Computed values

| Compound | Space group | Case | Method | Static ε_r |
|---|---|---|---|---|
| Rb2S4SnTh | P2/m | - | DFT-PBEsol | 22.9 |
| Al3Ga2InN6 | P3m1 | - | DFT-PBEsol | 10.1 |
| Hf3O8Sr2 | C2/m | under 3 GPa | DFT-PBEsol | 14.2 |
| AsCu3K2PRb | R3m | - | r2SCAN+D4 | 10.3 |
| BaZn2MgSi2O8 | P-3 | - | DFT-PBEsol | 11.5 |
| YTlS2 | R-3m | - | DFT-PBEsol | 23.1 |
| Hg2SSe3Si | P1 | - | DFT-r2SCAN | 16.7 |
| Ba3O9Sn2Zr | P-3m1 | - | DFT-PBEsol | 26.0 |